First-principles data

Crystal & Space group & System & Functional & Electron effective mass [electron masses] \\
\hline
ordered AlP0.2As0.6Sb0.2 & C2, no. 5 & 50% unlike-species pairs, C2 ordering & mBJ & 0.42 \\